Relaxed structures from a DFT study of an N vacancy near the interface of SiO2 on the polar faces of Al0.25Ga0.75N

They can include metastable forms and reference structures, such as a clean host or a free molecule. Learned potentials proposed many of the starting structures, and made any amorphous part.

A periodic cell (Al40Ga118H12N149O146Si66, charge -3), relaxed in HSE06:
531
Lattice="11.0371 11.4701 0 -11.9201 11.4701 0 0.8757 -0.6175 24.9292" pbc="T T T"
N 2.282 8.84 0.419
N 1.84 20.317 0.446
N -3.009 7.188 0.5
N -3.441 18.661 0.504
N -6.879 11.062 0.597
N 4.603 11.062 0.56
N -2.099 4.164 0.671
N 3.279 5.719 0.705
N 0.139 6.446 0.687
N -6.075 7.934 0.685
N 5.412 7.933 0.671
N -2.544 15.634 0.672
N -5.697 16.368 0.738
N 5.778 16.37 0.721
N 2.832 17.193 0.701
N -0.304 17.923 0.697
N -0.75 9.564 0.814
N -3.722 10.32 0.833
N 7.766 10.326 0.832
N 1.41 11.887 0.834
N 6.763 13.38 0.842
N 0.564 14.871 0.817
N -1.182 21.04 0.843
N -1.125 1.142 0.928
N 1.013 3.397 0.851
N -10.065 11.886 0.877
N -1.579 12.609 0.906
N -4.726 13.379 0.866
N 3.666 14.172 0.917
N -7.81 14.172 0.963
Ga -1.204 7.715 1.23
Ga -7.406 9.298 1.223
Ga 4.074 9.298 1.197
Ga -1.645 19.19 1.243
Ga -0.348 4.703 1.336
Ga -3.474 5.409 1.252
Ga 1.899 7.034 1.254
Ga -4.283 8.515 1.315
Ga 7.196 8.52 1.31
Al -10.448 10.068 1.293
Al 1.025 10.064 1.252
Ga 6.329 11.562 1.332
Ga -8.198 12.324 1.324
Ga 3.277 12.323 1.28
Ga -0.791 16.173 1.329
Ga -3.913 16.885 1.257
Ga 1.457 18.505 1.261
Ga 2.764 3.983 1.432
Al 4.999 6.179 1.371
Al -2.015 10.857 1.417
Al 9.465 10.863 1.432
Ga -5.148 11.559 1.354
Al 0.122 13.133 1.427
Ga -2.937 13.869 1.395
Ga 8.545 13.871 1.4
Ga 2.318 15.447 1.4
Al 4.556 17.642 1.368
Al 0.569 1.662 1.47
Ga -6.035 14.65 1.507
Ga 5.443 14.644 1.472
N -3.473 5.452 3.229
N 1.945 7.014 3.226
N -1.233 7.72 3.192
N -4.35 8.488 3.248
N 7.127 8.491 3.242
N -7.401 9.23 3.214
N 4.078 9.228 3.179
N 1.069 9.979 3.151
N 3.251 12.335 3.236
N -3.919 16.927 3.234
N 1.502 18.49 3.239
N -1.676 19.198 3.209
N 0.632 21.459 3.202
N 0.598 1.654 3.327
N -0.339 4.697 3.273
N 4.977 6.225 3.264
N -2.067 10.799 3.279
N 9.414 10.803 3.297
N -5.178 11.566 3.294
N 6.304 11.569 3.267
N -8.223 12.334 3.289
N 0.147 13.13 3.278
N -2.984 13.887 3.328
N 8.503 13.886 3.332
N 2.331 15.481 3.321
N -0.784 16.17 3.265
N 4.537 17.69 3.262
N 2.778 4.009 3.357
N -6.044 14.688 3.411
N 5.444 14.686 3.371
Ga -0.726 9.504 3.842
Ga 1.467 11.799 3.824
Ga -2.115 4.215 3.928
Al 3.232 5.762 3.912
Ga 0.14 6.489 3.873
Ga -2.992 7.223 3.887
Al -6.084 7.987 3.863
Al 5.389 7.997 3.86
Al 2.353 8.764 3.856
Ga -3.847 10.28 3.905
Ga 7.622 10.283 3.901
Ga -6.935 11.026 3.918
Ga 4.538 11.027 3.881
Ga -10 11.807 3.883
Ga -1.63 12.602 3.9
Ga 9.845 12.604 3.926
Ga 3.654 14.141 3.904
Ga 0.561 14.914 3.926
Ga -2.56 15.687 3.918
Al 5.849 16.445 3.916
Al -5.635 16.458 3.929
Al 2.791 17.221 3.899
Ga -0.307 17.955 3.869
Ga -3.444 18.7 3.893
Al 1.912 20.231 3.879
Ga -1.175 20.98 3.862
Ga 1.001 3.454 3.952
Ga -4.742 13.354 3.966
Ga 6.734 13.354 3.951
Ga -7.83 14.14 3.956
N 1.428 11.805 5.736
N 3.2 5.767 5.804
N 0.161 6.457 5.828
N -2.993 7.243 5.824
N -6.101 8.024 5.763
N 5.377 8.033 5.756
N 2.37 8.743 5.755
N -0.751 9.509 5.769
N -3.901 10.311 5.845
N 7.576 10.313 5.838
N 4.551 11.02 5.814
N -10.02 11.817 5.825
N -1.654 12.593 5.816
N 3.647 14.151 5.814
N 0.522 14.925 5.845
N 5.85 16.439 5.803
N -5.637 16.455 5.816
N 2.757 17.229 5.793
N -0.289 17.926 5.831
N -3.442 18.722 5.833
N 1.925 20.21 5.797
N -1.193 20.99 5.802
N 0.965 3.461 5.875
N -2.067 4.218 5.865
N -6.923 11.011 5.875
N 9.83 12.594 5.851
N -4.774 13.32 5.891
N 6.711 13.319 5.869
N -7.846 14.132 5.888
N -2.518 15.695 5.854
Al 1.901 7.009 6.432
Ga -1.207 7.742 6.449
Al -7.37 9.25 6.438
Al 4.096 9.274 6.438
Ga 1.022 10.026 6.423
Ga -2.083 10.786 6.418
Ga 9.366 10.793 6.437
Ga 3.19 12.335 6.383
Ga 0.131 13.09 6.427
Ga -2.975 13.874 6.446
Ga 2.315 15.42 6.449
Al -0.772 16.166 6.441
Al 1.454 18.447 6.413
Ga -1.662 19.209 6.44
Ga 0.571 21.499 6.436
Ga 0.566 1.642 6.454
Ga 2.748 3.986 6.479
Al -0.328 4.716 6.464
Ga -3.436 5.464 6.515
Ga 4.967 6.268 6.523
Ga -4.335 8.506 6.482
Ga 7.124 8.52 6.498
Al -5.191 11.562 6.468
Al 6.265 11.565 6.451
Ga -8.254 12.325 6.478
Ga 8.484 13.874 6.469
Ga 5.413 14.647 6.498
Ga -6.062 14.673 6.5
Ga -3.883 16.94 6.52
Ga 4.537 17.709 6.498
N 3.09 12.434 8.245
N -0.331 4.685 8.341
N 1.904 6.99 8.313
N -7.34 9.219 8.345
N 4.146 9.254 8.309
N 1.009 10.078 8.341
N -2.101 10.779 8.328
N 6.265 11.586 8.308
N 0.119 13.064 8.341
N -0.78 16.143 8.316
N 1.455 18.428 8.309
N 0.593 1.598 8.385
N 2.781 3.942 8.411
N -1.243 7.747 8.368
N -4.383 8.477 8.432
N 7.09 8.487 8.448
N 9.36 10.782 8.361
N -5.211 11.582 8.351
N -8.29 12.363 8.436
N -2.999 13.871 8.354
N 8.475 13.86 8.382
N -6.1 14.711 8.449
N 5.386 14.675 8.447
N 2.342 15.395 8.38
N -1.693 19.224 8.373
N 0.569 21.551 8.4
N -3.486 5.434 8.453
N 5.014 6.254 8.504
N -3.931 16.915 8.465
N 4.588 17.703 8.481
Ga -1.662 12.573 8.939
Al 3.623 14.107 8.947
Ga -0.361 17.93 8.924
Ga 1.905 20.217 8.896
Ga 0.995 3.415 9.03
Ga -2.102 4.17 9.023
Ga 0.12 6.499 8.96
Ga 2.365 8.826 9.001
Ga -0.741 9.536 9.05
Ga -3.86 10.282 8.974
Ga 7.541 10.314 9.015
Ga -6.946 11.021 9.002
Ga 4.453 11.126 9.034
Al -10.035 11.847 8.961
Al 1.434 11.827 8.974
Ga 9.808 12.582 8.953
Ga -4.755 13.382 9.014
Al -7.84 14.171 8.962
Ga 0.558 14.844 9.001
Ga -2.544 15.64 9.018
Ga 2.807 17.141 9.037
Ga -1.246 20.999 9.001
Ga 3.218 5.739 9.088
Ga -2.993 7.231 9.093
Al -6.081 7.99 9.139
Ga 6.704 13.311 9.076
Al 5.847 16.396 9.143
Ga -3.464 18.714 9.099
Al 5.353 8.043 9.155
Al -5.647 16.442 9.161
N 1.472 11.887 10.825
N -1.669 12.592 10.837
N 3.646 14.058 10.805
N -7.861 14.165 10.817
N -0.316 17.963 10.84
N 1.862 20.161 10.847
N -2.068 4.106 10.935
N 0.168 6.514 10.876
N 2.438 8.715 10.866
N -0.846 9.526 10.941
N -3.887 10.302 10.88
N 7.598 10.309 10.915
N -10.026 11.838 10.899
N 9.826 12.589 10.854
N -4.702 13.376 10.944
N 0.525 14.798 10.931
N -2.516 15.578 10.931
N 0.967 3.318 10.965
N -3.014 7.205 11.02
N -7.008 10.991 10.993
N 6.796 13.296 11.021
N 2.74 17.169 11.016
N -3.409 18.696 11.035
N -1.211 21.032 10.983
N 3.165 5.724 11.082
N 5.365 8.037 11.116
N -6.167 8.052 11.107
Ga 3.386 12.07 11.053
N -5.632 16.401 11.126
N 5.848 16.37 11.099
Al 1.407 18.398 11.179
Al 1.882 7.061 11.308
Ga -8.229 12.4 11.295
Ga 0.586 21.499 11.301
Ga -2.104 10.814 11.436
Al 0.502 1.563 11.507
Ga -0.294 4.714 11.505
Ga 9.337 10.839 11.47
Ga -5.186 11.59 11.515
Al 0.124 12.992 11.457
Al -2.929 13.827 11.53
Al 8.545 13.835 11.547
Ga -0.732 16.132 11.502
Ga -4.286 8.537 11.647
Ga 7.182 8.546 11.642
Ga 5.36 14.492 11.569
Ga -6.103 14.556 11.611
Ga 2.31 15.237 11.623
Ga 2.711 3.9 11.684
Ga -3.344 5.398 11.691
Ga -1.197 7.783 11.688
Al -7.551 9.278 11.685
Ga -3.777 16.875 11.692
Ga -1.633 19.195 11.709
Ga 4.513 17.66 11.79
Ga 4.949 6.237 11.853
Al 3.941 9.157 11.884
Ga 6.329 11.609 12.05
Ga 0.973 10.104 12.129
O 4.515 10.854 12.11
O 0.27 0.997 13.133
O -0.242 12.621 13.114
O 5.06 13.538 13.144
O -6.624 13.637 13.143
H 2.754 3.695 13.202
H -1.09 7.77 13.218
O -8.508 9.431 13.205
O -2.705 13.627 13.239
O 8.888 13.628 13.242
H 2.341 15.273 13.152
O -0.524 16.647 13.229
H -1.381 19.357 13.219
O -0.073 5.116 13.257
O -5.039 11.357 13.28
O -2.76 5.256 13.411
O 3.176 8.593 13.379
O -3.942 8.924 13.41
O 7.499 8.98 13.403
O -3.198 16.778 13.413
O 4.55 17.626 13.635
O 5.008 6.192 13.708
O -2.406 11.082 13.662
O 9.112 11.079 13.667
Si 7.462 10.528 13.847
Si -1.646 12.604 13.886
Si 9.897 12.576 13.913
Si -3.958 10.418 13.986
Si -1.36 5.236 14.199
Si -1.796 16.714 14.198
Si -6.557 13.821 14.738
Si 4.911 13.844 14.702
Si -8.314 9.261 14.818
Si 3.217 8.991 14.937
O 4.213 10.264 15.03
O -5.452 14.991 15.015
O 6.015 15.014 14.972
O -7.913 7.759 15.148
O -7.117 10.273 15.111
O 3.395 14.246 15.087
Si 3.85 17.802 15.07
Si 4.394 6.272 15.193
O -1.322 6.532 15.216
O -8.073 14.151 15.22
O -1.653 15.465 15.218
O 2.627 16.732 15.238
O -1.742 18.001 15.225
O -1.224 4.008 15.255
O 3.143 5.211 15.286
O -0.765 1.464 15.448
O 6.867 10.617 15.36
O -1.261 12.921 15.432
O -4.465 10.476 15.536
O 0.823 14.682 15.637
O 1.271 3.232 15.711
O 3.815 7.699 15.67
O -6.081 12.585 15.66
O 5.253 12.597 15.664
O 1.864 9.32 15.805
O -9.604 9.537 15.788
Si 2.336 15.236 15.777
Si 2.808 3.736 15.852
Si -5.956 11.008 15.931
Si 5.362 11.008 15.861
Si -0.3 2.939 15.995
Si -0.739 14.38 15.953
O -3.585 5.521 16.071
O -3.935 16.896 16.13
Si -4.599 15.406 16.311
Si 6.83 15.489 16.261
O 5.447 6.07 16.436
O -6.208 6.321 16.404
Si -2.414 6.631 16.377
Si -2.822 18.067 16.405
O -2.803 8.208 16.602
O 8.679 8.174 16.609
O -0.55 9.629 16.736
O -0.995 21.101 16.686
O -3.538 14.294 16.813
O 7.869 14.38 16.803
Si 0.554 20.861 17.145
Si 0.994 9.31 17.16
O 2.648 15.282 17.349
O 3.116 3.779 17.423
Si -1.991 9.345 17.43
Si 9.489 9.339 17.398
O 5.103 10.584 17.393
O -6.297 10.643 17.464
O 5.734 15.599 17.458
O -0.689 2.994 17.584
O -1.066 14.44 17.557
O -5.625 15.459 17.581
O 8.576 10.659 17.679
O -1.858 6.178 17.835
O -2.882 10.67 17.752
Si 5.314 17.116 17.813
Si 5.846 5.508 17.899
O -2.23 17.664 17.863
O 0.684 19.429 17.949
O 1.057 7.895 17.997
Si -2.224 2.894 18.125
Si -2.585 14.321 18.131
O 1.52 10.48 18.19
O -10.015 10.554 18.2
O -4.417 6.224 18.641
Si 2.764 16.071 18.728
O -4.787 17.616 18.701
Si 3.239 4.585 18.789
O 4.053 17.056 18.813
O 4.56 5.527 18.867
O -1.594 8.833 18.921
Si 5.035 11.029 18.936
O 8.633 12.988 18.933
O 1.476 17.028 18.936
O -1.996 20.346 18.894
O 1.954 5.538 18.977
Si -2.888 5.724 19
Si -6.395 11.071 19.006
Si 8.099 11.475 19.022
O -2.754 12.977 18.994
Si -3.243 17.158 19.022
O -2.695 4.111 19.106
Si -3.339 11.484 19.098
O 4.095 12.345 19.097
O -3.025 15.552 19.105
O -7.362 12.367 19.166
Si 1.469 7.036 19.317
O 6.529 11.485 19.292
Si 1.056 18.549 19.28
O -4.908 11.54 19.386
Si -10.188 11.079 19.73
Si 1.308 11.055 19.697
O 4.543 9.735 19.808
O -6.906 9.763 19.848
O 2.947 14.871 19.779
O 3.394 3.406 19.862
O 1.694 12.611 19.902
O 2.144 1.151 19.962
O 2.709 7.802 20.011
Si 3.166 13.3 20.037
O 2.321 19.277 19.973
O -0.22 10.816 20.126
Si -8.304 13.306 20.105
Si -1.436 9.773 20.231
Si 10.028 9.806 20.216
O 11.244 10.855 20.174
O 8.716 10.722 20.321
O -2.426 6.419 20.378
O 0.237 6.798 20.371
O -2.734 10.703 20.388
O -2.798 17.86 20.399
O -0.165 18.368 20.359
Si -8.118 9.112 20.712
Si 3.346 9.109 20.711
O -9.28 10.23 20.757
O 2.211 10.255 20.769
Si -1.156 7.074 21.132
Si -1.561 18.58 21.14
O -1.256 8.67 21.375
O -1.743 20.171 21.363
O 3.901 13.35 21.47
O -7.585 13.356 21.544
O -6.148 11.217 22.13
O 5.343 11.213 22.093
O -7.82 8.675 22.255
O 3.667 8.676 22.251
Si -6.676 12.632 22.632
Si 4.794 12.628 22.579
O -1.306 6.458 22.658
O -1.699 17.965 22.672
O 6.174 8.63 23.145
O 5.355 4.192 23.221
O 1.574 7.305 23.22
O -5.316 8.637 23.166
O 4.903 15.679 23.211
O 1.128 18.792 23.242
O 0.012 4.25 23.279
O 2.76 4.715 23.329
O -0.427 15.725 23.287
O 2.308 16.2 23.325
O -1.284 1.917 23.374
O -2.705 4.093 23.358
O -4.066 6.266 23.4
O -5.481 13.415 23.395
O -1.738 13.395 23.367
O 5.979 13.422 23.35
O -3.141 15.581 23.363
O -4.485 17.737 23.392
O 1.545 0.884 23.508
O 4.704 6.605 23.525
O -2.74 8.34 23.541
O 8.749 8.342 23.549
Si 2.697 8.385 23.538
Ga 6.015 10.364 23.521
O 1.083 12.343 23.475
O 4.245 18.09 23.534
O 1.992 9.864 23.643
Ga -5.474 10.366 23.556
O -1.166 10.36 23.614
O 10.332 10.362 23.631
O -3.735 10.914 23.579
O 7.757 10.908 23.561
Si 2.26 19.865 23.553
Ga 1.187 5.568 23.669
Si -2.514 6.761 23.698
O -9.469 9.878 23.664
O 3.661 12.13 23.706
Ga -4.9 15.198 23.729
Ga 6.567 15.197 23.709
Ga 0.737 17.052 23.677
Si -2.935 18.234 23.697
Si -1.278 3.461 23.787
Si 4.209 5.081 23.837
Si -5.322 7.237 23.842
Si 6.17 7.233 23.828
O -7.798 12.134 23.769
Si -1.72 14.936 23.789
Si 3.757 16.562 23.834
Ga -0.201 0.603 23.884
Ga -0.661 12.07 23.864
Si -2.633 9.861 23.998
Si 8.861 9.864 24
Si 2.254 11.415 24.01
Si -9.211 11.422 24.053
H 0.064 9.039 24.725
H 7.611 12.73 24.748
H 1.461 14.245 24.724
H 1.917 2.755 24.757
H -3.9 12.732 24.773
H 4.636 13.598 24.835
H -0.358 20.518 24.753
H -6.842 13.594 24.881
